Calculated properties

[r2SCAN+rVV10] bare copper(110), reaction MoCl5 → MoCl4* + Cl*, 1.08 nm² cell (remark: not checked against measurements): reaction energy to the adsorbed products relative to the separated reactants (annealed surface) = -5.97 eV
[r2SCAN+rVV10] amorphous SiO2 with 4.1 OH per nm², reaction O-[C3H9Si]* + TiI4 → O-TiI3* + [C3H9Si]I at a full inhibitor layer of (dimethylamino)trimethylsilane (bound by SiMe3(NMe2) + H* → SiC3H9* + C2H7N; 2.8 per nm²), 1.45 nm² cell (remark: one patch of a glass that a learned potential made; the slab has a lower form): Bader charge of the reacting O atom at the transition state = -1.53 e, Bader charge of the reacting Si atom at the transition state = 2.75 e, Bader charge of the reacting Ti atom at the transition state = 1.79 e, Bader charge of the reacting I atom at the transition state = -0.46 e
[transition-state theory on optB88-vdW//r2SCAN+rVV10] bare W(110), reaction HfCp(NMe2)3 → Hf(C5H5)(NMe2)2* + NMe2* (HfCp(NMe2)3 = (cyclopentadienyl)tris(dimethylamido)hafnium) at a full inhibitor layer of octylphosphonic acid (bound by OctPO3H2 → PC8H18O3* + ½ H2; 5.4 per nm²), 1.48 nm² cell, gas at 10 Pa (remark: not checked against measurements; a structure isn't fully relaxed; a surface atom is drawn up, over an unknown barrier; from a constrained structure, not a true saddle; its electronic state is in doubt; with estimated vibrations): decadic logarithm of the rate coefficient in s⁻¹ for reaction out of the adsorbed state at 250 °C = -124.5
[transition-state theory on r2SCAN+rVV10] TiN(100) (clean surface), Mo(CO)6 adsorbed on a full inhibitor layer of 2,2,6,6-tetramethyl-3,5-heptanedione (enol) (bound by Hthd → C11H19O2* + ½ H2; 1.7 per nm²), 1.78 nm² cell (remark: not checked against measurements; its electronic state is in doubt; with estimated vibrations): Arrhenius activation energy of molecular desorption at 250 °C = 0.39 eV, log10 of the frequency factor for molecular desorption in s⁻¹ at 250 °C = 16.4, common logarithm of k_des in s⁻¹ for the molecularly adsorbed species leaving intact at 150 °C = 11.7, common logarithm of k_des in s⁻¹ for the molecularly adsorbed species leaving intact at 250 °C = 12.7
[ωB97M-V//r2SCAN+rVV10] a-HfO₂ slab with 6.7 surface OH per nm², reaction O-[C2H6ClSi]* + HfCl4 → O-HfCl3* + [C2H6ClSi]Cl at a full inhibitor layer of dichlorodimethylsilane (bound by SiMe2Cl2 + H* → SiC2H6Cl* + HCl; 3.3 per nm²), 1.19 nm² cell (remark: not checked against measurements; one patch of a glass that a learned potential made): final-state energy with products adsorbed, relative to reactants at infinite separation = -0.10 eV, E(separated products) − E(separated reactants) = 0.58 eV
[optB88-vdW//r2SCAN+rVV10] bare ruthenium(0001), reaction Ru(acac)3 → Ru(acac)2* + acac* (Ru(acac)3 = tris(acetylacetonato)ruthenium) at a full inhibitor layer of acetic acid (bound by AcOH → C2H3O2* + ½ H2; 7.6 per nm²), less one molecule per cell,, 1.57 nm² cell (remark: not checked against measurements; a surface atom is drawn up, over an unknown barrier; from a constrained structure, not a true saddle): ΔE_TS (vs. separated reactants) = 4.87 eV, E_a from the adsorbed state = 6.25 eV, ΔE‡ shift of the TS level by the inhibitor (inhibited − uninhibited, best site on each) = 7.78 eV
[transition-state theory on HSE06-D3(BJ)//r2SCAN+rVV10] amorphous Si₃N₄ with 4.3×10¹⁴ cm⁻² NH₂ and 4.3×10¹⁴ cm⁻² NH, reaction [C8H17O3P]H* + Hf(NMe2)4 → [C8H17O3P]Hf(NMe2)3* + HNMe2 (Hf(NMe2)4 = tetrakis(dimethylamido)hafnium) at a full inhibitor layer of octylphosphonic acid (bound by OctPO3H2 + NH2* → PC8H18O3* + NH3; 4.3 per nm²), less one molecule per cell,, 1.16 nm² cell, gas at 10 Pa (remark: not checked against measurements; from a constrained structure, not a true saddle; its edge-sharing tetrahedra may be unusually reactive; one patch of a glass that a learned potential made; the reference layer relaxed to a lower form; the slab has a lower form; with estimated vibrations): Arrhenius activation energy E_a with the adsorbed state as initial state, T = 250 °C = 1.31 eV, decadic logarithm of the rate coefficient in s⁻¹ for reaction out of the adsorbed state at 250 °C = -4.1, log10(k_−1/s⁻¹) for the reverse step at 250 °C = 4.5, log10 of the reaction probability at 250 °C = -17.8
[rev-vdW-DF2//r2SCAN+rVV10] bare Co(0001), reaction CoCp(CO)2 → Co(CO)2* + C5H5* (CoCp(CO)2 = dicarbonyl(cyclopentadienyl)cobalt) at a full inhibitor layer of aniline (bound by aniline → C6H6N* + ½ H2; 2.0 per nm²), less one molecule per cell,, 1.47 nm² cell (remark: not checked against measurements; from a constrained structure, not a true saddle; other bonds change too): ΔE_TS (vs. separated reactants) = -1.39 eV, E_a from the adsorbed state = 1.33 eV, ΔE‡ shift of the TS level by the inhibitor (inhibited − uninhibited, best site on each) = 0.85 eV